## Hf2RbSb3O12 (R-3c)
r²SCAN results
heat of formation: -2.2 eV/atom

## In2AuMg4 (I4/mmm)
r2SCAN+rVV10 results
heat of formation: -0.2 eV/atom

## ZnAs (Pbca)
r2SCAN+rVV10 results
heat of formation: -0.2 eV/atom

## Zn2HfO4 (C2/m)
HSE06 results
heat of formation: -2.4 eV/atom

## TaNb2Mo2 (I4/mmm)
r²SCAN results
heat of formation: -0.1 eV/atom

## Fe5Ni6Si (C2/m)
r²SCAN results
heat of formation: -0.2 eV/atom

## Sn2AgNa3O6 (C2/m)
HSE06 results
heat of formation: -1.5 eV/atom

## CaSr8Ba7O16 (R-3m)
r2SCAN0 results
heat of formation: -2.8 eV/atom